Simulation summary

Task: estimate the r²SCAN result for an In atom (bonded to 6 O; 3.44 Å from the defect) at an O vacancy (charge 0; the missing O was bonded to 3 Ga; nearest metals Ga at 1.7 Å, Ga at 1.9 Å, Ga at 2.4 Å, Ga at 2.8 Å and Zn at 3.3 Å) in amorphous phase of InGaZnO4 (3 K/ps quench) (remark: not checked against measurements; a learned potential made the glass; with the core hole its sign may differ).
Answer: initial-state In 1s core-level shift (CLS) from the mean In binding energy in the defect-free film -0.18 eV and ΔEB(In 1s, initial state) with respect to the same site in the defect-free cell 0.08 eV